DFT results

amorphous InGaZnO4 (a-InGaZnO4), In atom (bonded to 5 O; 2.89 Å from the defect) at interstitial H (charge +1; as a hydroxyl; nearest metals Zn at 2.5 Å, Ga at 2.5 Å, In at 2.6 Å, Zn at 2.6 Å and In at 2.9 Å) by LAK on r²SCAN geometries (remark: such values missed their lab check, which had only other elements; a learned potential made the glass; includes a lasting rearrangement of the glass) -> ¹¹⁵In nuclear quadrupole coupling constant (C_Q) -130 MHz